Computed values

Task: estimate the r2SCAN result for neodymium-doped Hf0.5Zr0.5O2 in the polar Pca2_1 phase, Nd on 18.8% of cation sites with compensating V_O on 4.69% of O sites (fully relaxed, single Hf13Zr13Nd6O61 SQS) (remark: not checked against measurements; the polar phase is strongly distorted).
Answer: lattice constant a 5.274 Å, lattice constant b 5.162 Å and lattice constant c 5.190 Å

Q: What does r2SCAN give for wurtzite-structure AlN with 4.17% of its cation sites occupied by Sb (fully relaxed, single Al46Sb2N48 SQS) (remark: not checked against measurements)?
A: The lattice constant a is 3.122 Å and the lattice constant c is 5.054 Å.

Q: What does PBEsol give for Hf2Ni2Sn in P4/mbm (remark: the lattice has imaginary phonons at 295 K in one or more functionals)?
A: The lattice constant a is 6.9901 Å and the lattice constant c is 3.3554 Å.

Task: estimate the r2SCAN+rVV10 result for a B1-SrO/B1-BaO (001) superlattice (3/1 cation-plane stacking, stress-free, P4/mmm, pseudocubic a ≤ b) (remark: not checked against measurements).
Answer: lattice constant a 5.254 Å, lattice constant b 5.254 Å, lattice constant c 5.247 Å and volume per formula unit 36.20 Å³